First-principles data

NaCu2PSe4 (I-42m) / DFT-r2SCAN / Cu quadrupolar coupling constant CQ (absolute value) 6.12 MHz / highest nuclear quadrupole resonance frequency of copper 3.06 MHz / P-site Vzz 0.58 ×10²¹ V/m² / asymmetry parameter η of the P EFG tensor 0.00 / Se-site Vzz 44.7 ×10²¹ V/m² / asymmetry parameter η of the Se EFG tensor 0.44
LaIn2Pb (P4/mmm) / DFT-r2SCAN / In quadrupolar coupling constant CQ (absolute value) 179 MHz / highest nuclear quadrupole resonance frequency of indium 29.5 MHz / Pb-site Vzz 48.1 ×10²¹ V/m² / asymmetry parameter η of the Pb EFG tensor 0.00
Ta4ZnGe (P4/mcc) / DFT-r2SCAN / Zn quadrupolar coupling constant CQ (absolute value) 8.72 MHz / highest nuclear quadrupole resonance frequency of zinc 2.62 MHz / Ge-site Vzz 12.2 ×10²¹ V/m² / asymmetry parameter η of the Ge EFG tensor 0.00 / Ge quadrupolar coupling constant CQ (absolute value) 58.0 MHz / highest nuclear quadrupole resonance frequency of germanium 9.67 MHz
Sc2IO6 (P4_2/mnm) / DFT-r2SCAN / I quadrupolar coupling constant CQ (absolute value) 63.1 MHz / highest nuclear quadrupole resonance frequency of iodine 18.8 MHz
Ti3V2Ga3 (P6_3/mcm) / DFT-r2SCAN / V quadrupolar coupling constant CQ (absolute value) 5.21 MHz / highest nuclear quadrupole resonance frequency of vanadium 1.12 MHz / Ga-site Vzz 5.88 ×10²¹ V/m² / asymmetry parameter η of the Ga EFG tensor 0.40 / Ga quadrupolar coupling constant CQ (absolute value) 24.3 MHz / highest nuclear quadrupole resonance frequency of gallium 12.5 MHz
Na2NiInO4 (P2/m) / r2SCAN+U / In quadrupolar coupling constant CQ (absolute value) 165 MHz / highest nuclear quadrupole resonance frequency of indium 26.8 MHz
La2Pt4GaGe3 (P-4m2) / DFT-r2SCAN / Ga quadrupolar coupling constant CQ (absolute value) 19.1 MHz / highest nuclear quadrupole resonance frequency of gallium 9.54 MHz
lanthanum orthoantimonate (P2_1/c) / DFT-r2SCAN / Sb quadrupolar coupling constant CQ (absolute value) 48.2 MHz / highest nuclear quadrupole resonance frequency of antimony 13.1 MHz
BaLaCuTeSe2 (Cmcm) / r2SCAN+rVV10 / La quadrupolar coupling constant CQ (absolute value) 18.6 MHz / highest nuclear quadrupole resonance frequency of lanthanum 3.74 MHz / Cu-site Vzz -1.25 ×10²¹ V/m² / asymmetry parameter η of the Cu EFG tensor 0.84 / Cu quadrupolar coupling constant CQ (absolute value) 6.64 MHz / highest nuclear quadrupole resonance frequency of copper 3.69 MHz
K2ScNp3O12 (C2/m) / r2SCAN+U / Sc quadrupolar coupling constant CQ (absolute value) 5.54 MHz / highest nuclear quadrupole resonance frequency of scandium 1.16 MHz
Ta2Ru3Ga (P4/mmm) / DFT-r2SCAN / Ga quadrupolar coupling constant CQ (absolute value) 15.6 MHz / highest nuclear quadrupole resonance frequency of gallium 7.79 MHz
HfNiP (Pnma) / DFT-r2SCAN / Ni quadrupolar coupling constant CQ (absolute value) 7.87 MHz / highest nuclear quadrupole resonance frequency of nickel 3.94 MHz / P-site Vzz 4.02 ×10²¹ V/m² / asymmetry parameter η of the P EFG tensor 0.18
Sc2TiGaN (P4/mmm) / DFT-r2SCAN / Ti quadrupolar coupling constant CQ (absolute value) 64.7 MHz / highest nuclear quadrupole resonance frequency of titanium 13.9 MHz / Ga-site Vzz -1.87 ×10²¹ V/m² / asymmetry parameter η of the Ga EFG tensor 0.00 / Ga quadrupolar coupling constant CQ (absolute value) 7.74 MHz / highest nuclear quadrupole resonance frequency of gallium 3.87 MHz
CuMgMn3O8 (Cm) / r2SCAN+U / Mg quadrupolar coupling constant CQ (absolute value) 1.96 MHz / highest nuclear quadrupole resonance frequency of magnesium 0.582 MHz
CuMoSbO6 (P42nm) / r2SCAN+U / Mo quadrupolar coupling constant CQ (absolute value) 2.85 MHz / highest nuclear quadrupole resonance frequency of molybdenum 0.849 MHz / Sb-site Vzz -10.5 ×10²¹ V/m² / asymmetry parameter η of the Sb EFG tensor 0.61 / Sb quadrupolar coupling constant CQ (absolute value) 138 MHz / highest nuclear quadrupole resonance frequency of antimony 38.8 MHz
Rb2LiSbS4 (Fddd) / r2SCAN+rVV10 / Li quadrupolar coupling constant CQ (absolute value) 0.068 MHz / highest nuclear quadrupole resonance frequency of lithium 0.037 MHz / Sb-site Vzz 2.05 ×10²¹ V/m² / asymmetry parameter η of the Sb EFG tensor 0.95 / Sb quadrupolar coupling constant CQ (absolute value) 27.0 MHz / highest nuclear quadrupole resonance frequency of antimony 7.19 MHz
Hf4Mn (I4/m) / DFT-r2SCAN / Mn quadrupolar coupling constant CQ (absolute value) 6.14 MHz / highest nuclear quadrupole resonance frequency of manganese 1.84 MHz
aluminum arsenate (I-4) / DFT-r2SCAN / As quadrupolar coupling constant CQ (absolute value) 2.13 MHz / highest nuclear quadrupole resonance frequency of arsenic 1.06 MHz / O-site Vzz 13.3 ×10²¹ V/m² / asymmetry parameter η of the O EFG tensor 0.18 / O quadrupolar coupling constant CQ (absolute value) 8.22 MHz / highest nuclear quadrupole resonance frequency of oxygen 2.45 MHz
La2MgRu (Cmcm) / r2SCAN+rVV10 / Mg quadrupolar coupling constant CQ (absolute value) 8.39 MHz / highest nuclear quadrupole resonance frequency of magnesium 2.50 MHz / Ru-site Vzz -12.3 ×10²¹ V/m² / asymmetry parameter η of the Ru EFG tensor 0.01 / Ru quadrupolar coupling constant CQ (absolute value) 136 MHz / highest nuclear quadrupole resonance frequency of ruthenium 40.9 MHz
Cs2AuVS4 (Fddd) / r2SCAN+rVV10 / V quadrupolar coupling constant CQ (absolute value) 0.817 MHz / highest nuclear quadrupole resonance frequency of vanadium 0.170 MHz / S-site Vzz 7.29 ×10²¹ V/m² / asymmetry parameter η of the S EFG tensor 0.70 / S quadrupolar coupling constant CQ (absolute value) 12.2 MHz / highest nuclear quadrupole resonance frequency of sulfur 6.60 MHz
Y6InAs2Se3 (C2/m) / r2SCAN+rVV10 / As quadrupolar coupling constant CQ (absolute value) 14.4 MHz / highest nuclear quadrupole resonance frequency of arsenic 7.26 MHz
Li3GaN2 (Ia-3) / DFT-r2SCAN / Ga quadrupolar coupling constant CQ (absolute value) 1.62 MHz / highest nuclear quadrupole resonance frequency of gallium 0.809 MHz
Ba2Pd4CuGe3 (P-4m2) / DFT-r2SCAN / Cu quadrupolar coupling constant CQ (absolute value) 12.6 MHz / highest nuclear quadrupole resonance frequency of copper 6.31 MHz
Ca3Pd4Ga4 (I-43m) / DFT-r2SCAN / Pd quadrupolar coupling constant CQ (absolute value) 24.1 MHz / highest nuclear quadrupole resonance frequency of palladium 7.24 MHz / Ga-site Vzz -8.89 ×10²¹ V/m² / asymmetry parameter η of the Ga EFG tensor 0.00 / Ga quadrupolar coupling constant CQ (absolute value) 36.8 MHz / highest nuclear quadrupole resonance frequency of gallium 18.4 MHz